DFT results

In1 O1 Y3 (Ama2); r2SCAN+rVV10; partial DOS of Y 4d states at EF per eV and Y atom: 0.48; partial DOS of In 5s states at EF per eV and In atom: 0.011; partial DOS of In 5p states at EF per eV and In atom: 0.23; partial DOS of O 2p states at EF per eV and O atom: 0.021